{"compound": "zinc silicide (Zn4Si)", "space_group": "#65", "method": "r2SCAN+SOC", "formation energy per atom [eV per atom]": 0.15}
{"compound": "ordered Mg0.5Cd0.25Zn0.25Se", "space_group": "#160", "method": "r2SCAN", "formation energy per atom [eV per atom]": -1.12}
{"compound": "Nb3SeS8", "space_group": "#12", "method": "r2SCAN+D3(BJ)", "formation energy per atom [eV per atom]": -0.84}
{"compound": "TaAgCo2 intermetallic", "space_group": "#123", "method": "RPA@r2SCAN", "formation energy per atom [eV per atom]": 0.11}
{"compound": "Ba2TiFeO6", "space_group": "Fm-3m", "method": "r2SCAN", "formation energy per atom [eV per atom]": -2.76}
{"compound": "PbSnSSe", "space_group": "#160", "method": "LDA", "formation energy per atom [eV per atom]": -0.52}
{"compound": "ordered ZnS0.75Se0.25", "space_group": "#139", "method": "PBEsol", "formation energy per atom [eV per atom]": -0.51}
{"compound": "Pt3Rh", "space_group": "Pm-3m", "method": "PBEsol", "formation energy per atom [eV per atom]": -0.01}
{"compound": "NbRh2Hg intermetallic", "space_group": "#139", "method": "rVV10", "remark": "doubtful: it includes the strain energy of another functional's geometry", "formation energy per atom [eV per atom]": -0.20}
{"compound": "ordered CdS0.75Te0.25", "space_group": "#160", "method": "PBEsol", "formation energy per atom [eV per atom]": -0.54}
{"compound": "FrLuO2", "space_group": "P63/mmc", "method": "PBEsol", "formation energy per atom [eV per atom]": -2.58}
{"compound": "BaHfAs2O8", "space_group": "#12", "method": "SevenNet-0+D3(BJ) (machine-learned potential)", "formation energy per atom [eV per atom]": -2.30}
{"compound": "ordered Cd0.25Hg0.25Zn0.5Se", "space_group": "#82", "method": "MACE-MPA-0+D3(BJ) (machine-learned potential)", "formation energy per atom [eV per atom]": -0.53}
{"compound": "TiPd", "space_group": "P4/mmm", "method": "LDA", "remark": "doubtful: it includes the strain energy of another functional's geometry", "formation energy per atom [eV per atom]": -0.52}
{"compound": "ordered WSi0.5Ge0.5", "space_group": "#10", "method": "vdW-DF2", "formation energy per atom [eV per atom]": 0.63}
{"compound": "LiNbO3-type MgTiO3", "space_group": "R3c", "experiment": "MgTiO3 (R-3): formation enthalpy -1571.8 kJ/mol (298 K)", "method": "LDA", "remark": "doubtful: it includes the strain energy of another functional's geometry", "formation energy per atom [eV per atom]": -3.28}